ScAlO3 perovskite in Pnma
functional: r²SCAN's harmonic phonons
zero-point shift of the gap at a fixed lattice, with r2SCAN's phonons: -657 meV
shift of the gap at 300 K at a fixed lattice, with r2SCAN's phonons: -730 meV